hexagonal TaInSe2 in P-6m2, #187; r²SCAN; shear modulus 24 GPa; modulus of elasticity in tension 61 GPa
rhombohedral GdBaO3 in R-3c, #167; r²SCAN, with independent particles; extinction coefficient κ of the film at a wavelength of 193 nm 0.53; film refractive index at 193 nm 2.48; thickness for OD 3 at 193 nm 193 nm
monoclinic W3Nb12La2O37 in C2/m, #12, (20-1) facet; r²SCAN; surface energy σ 0.9 J m-2
kesterite-type InZn2CuS4; HSE06; theoretical minimum direct band gap 2.02 eV; ρ 4.38 g/cm^3; decomposition energy (negative if stable) 2 meV atom⁻¹
Rb6Ag3O2 in P-3m1; rev-vdW-DF2; ρ 3.89 g/cm^3; electronic density of states at the Fermi level N(EF) 0.30 per eV per atom
hexagonal Au2Ba in P6/mmm, #191, (20-21) facet; r²SCAN; surface energy σ 0.7 J m-2
Ag6Cd3Sb4Se9S3 in R3; HSE06; theoretical minimum direct band gap 1.60 eV; theoretical band gap including spin-orbit coupling 1.54 eV
cubic Ir2MgSc in Fm-3m, #225; r²SCAN; volume per atom 16 Å³ per atom